compound  symmetry  functional  result
CaNi₂B  P6₂22  r2SCAN  size of the Ni NMR quadrupolar coupling CQ 12.1 MHz; highest-frequency Ni NQR line 6.07 MHz; EFG tensor eigenvalue Vzz for B -1.23 ×10²¹ V/m²; EFG asymmetry (B) 0.40; size of the B NMR quadrupolar coupling CQ 1.20 MHz; highest-frequency B NQR line 0.617 MHz
gamma-LiBO₂  -  r2SCAN  size of the B NMR quadrupolar coupling CQ 0.012 MHz; highest-frequency B NQR line 0.006 MHz; EFG tensor eigenvalue Vzz for O 9.43 ×10²¹ V/m²; EFG asymmetry (O) 0.47; size of the O NMR quadrupolar coupling CQ 5.84 MHz; highest-frequency O NQR line 1.68 MHz
ZrTi₂NiPd₃As₄  Pm  r2SCAN  size of the Ni NMR quadrupolar coupling CQ 5.91 MHz; highest-frequency Ni NQR line 3.41 MHz
La₂MoMnSi₂C  Cm  r2SCAN  size of the Mn NMR quadrupolar coupling CQ 20.5 MHz; highest-frequency Mn NQR line 5.50 MHz; EFG tensor eigenvalue Vzz for C -2.60 ×10²¹ V/m²; EFG asymmetry (C) 0.40
Sr₃Co(CN)₃  P6₃/m  r2SCAN  size of the Co NMR quadrupolar coupling CQ 9.53 MHz; highest-frequency Co NQR line 2.04 MHz; EFG tensor eigenvalue Vzz for C -5.26 ×10²¹ V/m²; EFG asymmetry (C) 0.23; EFG tensor eigenvalue Vzz for N 3.50 ×10²¹ V/m²; EFG asymmetry (N) 0.93
LaTiTaO₆  Pna2₁  r2SCAN  size of the Ti NMR quadrupolar coupling CQ 12.4 MHz; highest-frequency Ti NQR line 2.48 MHz; EFG tensor eigenvalue Vzz for Ta -9.92 ×10²¹ V/m²; EFG asymmetry (Ta) 0.62; size of the Ta NMR quadrupolar coupling CQ 760 MHz; highest-frequency Ta NQR line 156 MHz
CsGa2Bi2  I4/mmm  r2SCAN+rVV10  size of the Ga NMR quadrupolar coupling CQ 8.56 MHz; highest-frequency Ga NQR line 4.28 MHz; EFG tensor eigenvalue Vzz for Bi -16.7 ×10²¹ V/m²; EFG asymmetry (Bi) 0.00; size of the Bi NMR quadrupolar coupling CQ 171 MHz; highest-frequency Bi NQR line 28.5 MHz
murdochite-type Mg₆MnO₈  -  r2SCAN+U  size of the Mn NMR quadrupolar coupling CQ 0.062 MHz; highest-frequency Mn NQR line 0.019 MHz
BaLaBi2S6  P21/c  r2SCAN+rVV10  size of the La NMR quadrupolar coupling CQ 26.6 MHz; highest-frequency La NQR line 5.24 MHz
Sr₂Mn₂O₅  Pbam  r2SCAN+U  size of the Mn NMR quadrupolar coupling CQ 13.3 MHz; highest-frequency Mn NQR line 3.95 MHz
BaCa₂MgAg₄  R-3m  r2SCAN  size of the Ca NMR quadrupolar coupling CQ 2.93 MHz; highest-frequency Ca NQR line 0.628 MHz; EFG tensor eigenvalue Vzz for Mg -0.22 ×10²¹ V/m²; EFG asymmetry (Mg) 0.00; size of the Mg NMR quadrupolar coupling CQ 1.07 MHz; highest-frequency Mg NQR line 0.322 MHz
Ti₄GeAsN₂  P-6m2  r2SCAN  size of the As NMR quadrupolar coupling CQ 67.1 MHz; highest-frequency As NQR line 33.5 MHz; EFG tensor eigenvalue Vzz for N -0.15 ×10²¹ V/m²; EFG asymmetry (N) 0.00; size of the N NMR quadrupolar coupling CQ 0.073 MHz; highest-frequency N NQR line 0.054 MHz